## hexagonal WN [P6_3mc], (10-10)-oriented surface, 7.6 Å film
PBE results
work function: 4.35 eV
experiment: WN (phase not stated): work function = 5 eV

## rutile RhO2, (110)-oriented surface, 6.3 Å film
r2SCAN+rVV10 results
work function: 6.66 eV

## hexagonal LaTiAl4 [P6/mmm], (11-20)-oriented surface, 6.7 Å film
PBE results
work function: 3.92 eV

## B19 MoIr [Pmma], (100)-oriented surface, 8.9 Å film
PBE results
work function: 4.82 eV